Computed values

dihafnium sulfide (10-11) (space group P6$_{3}$/mmc, #194), 11.2 Å film | vdW-DF-cx | electronic density of states near the Fermi level (within about 0.2 eV): 0.678 states/eV per atom
MgPb$_{2}$S$_{2}$Se (space group P3m1, #156), neutral vacant S site (Va$_{S}$) (next to 3 Mg and 3 Pb), 24-atom cell | PBEsol | calculated energy separation between the highest filled and lowest empty states: 0.192 eV
Sb4S3Te3 (space group P2/m), sheet, 1 layer | LDA | ionization potential (IP): 5.16 eV
YZr$_{5}$Zn$_{6}$ (space group Immm, #71), neutral vacant Zn site (Va$_{Zn}$) (next to 1 Y, 6 Zn and 7 Zr), 24-atom cell, from the pure elements | HSE06 (remark: doubtful: it includes the strain energy of another functional's geometry) | formation energy E$_{f}$: 2.05 eV